PBEsol predicts that monoclinic Ga2Ir2Sb2Y3 (C2/m) has a density of states within about 0.2 eV of the Fermi level of 0.465 states/eV per atom.
PBE gives hexagonal FeIr2Ni (P-6m2) a density of states within about 0.2 eV of the Fermi level of 1.075 states/eV per atom, a mean Fermi velocity of 3.209 10⁵ m/s, a spin polarisation near the Fermi level of 35.97 % and a largest spin moment on one atom of 1.975 μB.
PBEsol predicts that HfTa3Si4 (Pmm2) has a density of states within about 0.2 eV of the Fermi level of 0.414 states/eV per atom.
PBEsol predicts that orthorhombic Co3Fe4Ni (Pmm2) (+2% biaxial strain in the (010) plane, other dimensions held) has a density of states within about 0.2 eV of the Fermi level of 1.063 states/eV per atom, a spin polarisation near the Fermi level of -65.00 %, a largest spin moment on one atom of 2.589 μB and a mean in-plane stress, positive in tension of 9.143 GPa.
PBE gives tetragonal AgLaSb2 (P4/nmm) a density of states within about 0.2 eV of the Fermi level of 0.284 states/eV per atom.
LDA predicts that hexagonal C2SiTa (P6_3mc) has a density of states within about 0.2 eV of the Fermi level of 0.355 states/eV per atom.
PBE predicts that tetragonal AgAu3Cd3Co (P4mm) has a density of states within about 0.2 eV of the Fermi level of 0.557 states/eV per atom, a spin polarisation near the Fermi level of -47.58 % and a largest spin moment on one atom of 1.510 μB.
PBEsol gives TiBiFe2O6 (R3) a density of states within about 0.2 eV of the Fermi level of 0.784 states/eV per atom, a spin polarisation near the Fermi level of 19.40 % and a largest spin moment on one atom of 3.614 μB.
GFN1-xTB (tight binding) gives tetragonal Nb2Se5 (I4/mmm) (at 1 GPa) (remark: doubtful: it relaxed to a cell whose proportions differ from the given one's by over 8%) a density of states within about 0.2 eV of the Fermi level of 0.900 states/eV per atom.
PBEsol predicts that LiOsO3 (R-3c) (+3% biaxial strain in the (0001) plane) has a density of states within about 0.2 eV of the Fermi level of 0.515 states/eV per atom, an energy relative to the unstrained cell of 14.77 meV/atom and a mean in-plane stress, positive in tension of 8.057 GPa.
PBEsol+D3 predicts that a sheet of CuO4Sn3 (+1.5% uniaxial strain in its plane, at right angles to a shortest lattice vector) has a density of states within about 0.2 eV of the Fermi level of 0.274 states/eV per atom and a largest spin moment on one atom of 0.016 μB.
PBEsol predicts that orthorhombic IrPdSi (Amm2) (on the lattice of PdNiSi) has a density of states within about 0.2 eV of the Fermi level of 0.531 states/eV per atom.
r²SCAN gives cubic Ce3Tl (Pm-3m) (+3% biaxial strain in the (001) plane) a density of states within about 0.2 eV of the Fermi level of 1.655 states/eV per atom, a mean Fermi velocity of 0.958 10⁵ m/s, a spin polarisation near the Fermi level of 71.21 % and a largest spin moment on one atom of 1.341 μB.
MS2 gives CoPtNi2Si4 (Pm) (+2% uniaxial strain along [001]) a density of states within about 0.2 eV of the Fermi level of 0.272 states/eV per atom.
LDA predicts that perovskite-type CErRh3 (remark: doubtful) has a density of states within about 0.2 eV of the Fermi level of 2.007 states/eV per atom and a spin polarisation near the Fermi level of -84.72 %.
r²SCAN+rVV10 gives AgInBi (Imm2) a density of states within about 0.2 eV of the Fermi level of 0.414 states/eV per atom and a mean Fermi velocity of 9.883 10⁵ m/s.
PBE+D3(BJ) predicts that NbReS2Te2 (P-6m2) (at 4 GPa) has a density of states within about 0.2 eV of the Fermi level of 0.961 states/eV per atom.
revPBE predicts that trigonal Al2Cu (P-3m1) has a density of states within about 0.2 eV of the Fermi level of 0.249 states/eV per atom.
vdW-DF-C09 gives orthorhombic ordered NiGe0.5Si0.5 (Pmn2_1) (-2% biaxial strain in the (010) plane) a density of states within about 0.2 eV of the Fermi level of 0.293 states/eV per atom, an energy relative to the unstrained cell of 6.252 meV/atom and a mean in-plane stress, positive in tension of -3.775 GPa.
PW91 predicts that hexagonal LuTe (P6_3/mmc) has a density of states within about 0.2 eV of the Fermi level of 0.826 states/eV per atom and a mean Fermi velocity of 3.888 10⁵ m/s.
PBE gives cubic AlCo (P2_13) a density of states within about 0.2 eV of the Fermi level of 0.809 states/eV per atom.
rev-vdW-DF2 gives trigonal MoSeTe3Ti (P3m1) (-4.5% uniaxial strain along [11-20]) a density of states within about 0.2 eV of the Fermi level of 0.335 states/eV per atom, an energy relative to the unstrained cell of 8.228 meV/atom and a uniaxial stress, positive in tension of -2.789 GPa.
PBE gives FeB-type NiY (+2.25% shear strain between [010] and [001]) a density of states within about 0.2 eV of the Fermi level of 0.752 states/eV per atom, an energy relative to the unstrained cell of 1.111 meV/atom and a shear stress of 0.848 GPa.
PBE predicts that tetragonal Ba2HfO6Re (P4/mmm) (+1.12% shear strain between [110] and [001]) has a density of states within about 0.2 eV of the Fermi level of 0.269 states/eV per atom, an energy relative to the unstrained cell of 0.369 meV/atom and a shear stress of 0.902 GPa.
AM05 predicts that trigonal GeSiTa (P3_212) has a density of states within about 0.2 eV of the Fermi level of 0.352 states/eV per atom.
rev-vdW-DF2 predicts that monoclinic AsNi2PSe6 (Cm) (-3.6% biaxial strain in the (001) plane) has a density of states within about 0.2 eV of the Fermi level of 0.692 states/eV per atom, an energy relative to the unstrained cell of 26.02 meV/atom and a mean in-plane stress, positive in tension of -5.779 GPa.
LDA predicts that MnAu2 (I4/mmm) has a density of states within about 0.2 eV of the Fermi level of 0.317 states/eV per atom, a mean Fermi velocity of 7.786 10⁵ m/s, a spin polarisation near the Fermi level of -4.05 % and a largest spin moment on one atom of 3.855 μB. When it is measured, the ordered moment is 3 μB (CaC2 type, for Mn).
LDA gives tetragonal MgMnO2 (P4/mmm) (on the lattice of MgFeO2) a density of states within about 0.2 eV of the Fermi level of 0.319 states/eV per atom, a mean Fermi velocity of 3.475 10⁵ m/s, a spin polarisation near the Fermi level of -15.87 % and a largest spin moment on one atom of 2.700 μB.
r²SCAN predicts that CSnTi2 MAX phase has a density of states within about 0.2 eV of the Fermi level of 0.437 states/eV per atom.
revPBE predicts that orthorhombic CoPdSi (Amm2) has a density of states within about 0.2 eV of the Fermi level of 0.724 states/eV per atom, a spin polarisation near the Fermi level of -42.55 % and a largest spin moment on one atom of 0.866 μB.
PBEsol gives orthorhombic CoCuGe2 (Pmn2_1) (+1% biaxial strain in the (100) plane) a density of states within about 0.2 eV of the Fermi level of 0.404 states/eV per atom, an energy relative to the unstrained cell of 1.148 meV/atom and a mean in-plane stress, positive in tension of 1.239 GPa.
PBEsol predicts that perovskite CoO3Sr has a density of states within about 0.2 eV of the Fermi level of 0.672 states/eV per atom, a spin polarisation near the Fermi level of -75.26 % and a largest spin moment on one atom of 1.783 μB. Experiment gives it an ordered moment of 2.1 μB (cubic perovskite, polycrystal, for Co, electrochemical synthesis).